DFT results

According to TM, a neutral iron vacancy in cubic FePt6Cu [Fm-3m, cubic] (32-site supercell) (remark: not the ground state) has a density of states within about 0.4 eV of the Fermi level of 0.916 states/eV per atom, a spin polarisation near the Fermi level of -9.21 % and a largest spin moment on one atom of 3.267 μB.
According to HSE06 hybrid DFT, substitutional platinum on the copper site (site 3 of 3) in trigonal NiCu2Zn3 [P-3m1, trigonal] (substituted fraction x = 1/12) has a density of states within about 0.4 eV of the Fermi level of 0.274 states/eV per atom.
According to HSE06 hybrid DFT, monoclinic HfZrCoSi2 [C2/m, monoclinic] has a density of states within about 0.4 eV of the Fermi level of 0.444 states/eV per atom.
At the r2SCAN meta-GGA level, Pt4Ni3Ga [C2/m] shows a density of states within about 0.4 eV of the Fermi level of 0.842 states/eV per atom, a spin polarisation near the Fermi level of -56.96 % and a largest spin moment on one atom of 0.918 μB.
According to r2SCAN+SOC, neutral platinum on the zinc site in tetragonal WPt6Zn [P4/mmm, tetragonal] (32-site supercell) has a density of states within about 0.4 eV of the Fermi level of 0.643 states/eV per atom.
At the r2SCAN meta-GGA level, tetragonal Fe6CoSi [P4/mmm, tetragonal] shows a density of states within about 0.4 eV of the Fermi level of 0.546 states/eV per atom, a spin polarisation near the Fermi level of -37.70 % and a largest spin moment on one atom of 2.668 μB.
According to r2SCAN+rVV10, substitutional lead on the indium site (6-fold site) in orthorhombic InSe [Pmmn, orthorhombic] (substituted fraction x = 1/12) has a density of states within about 0.4 eV of the Fermi level of 0.148 states/eV per atom.
According to DFT (PBEsol), neutral tantalum on the tungsten site (site 3 of 3) in monoclinic Ta2W3MoN6 [Cm, monoclinic] (36-site supercell) has a density of states within about 0.4 eV of the Fermi level of 0.437 states/eV per atom.